Computed values

We ran r2SCAN0 on ordered Mg$_{0.75}$Zn$_{0.25}$O in Cmmm, No. 65 and found that its calculated band gap is 6.55 eV.
We ran HSE06 on NiRh$_{3}$Zr$_{8}$ in P422, No. 89 and found that its calculated band gap is 0.00 eV.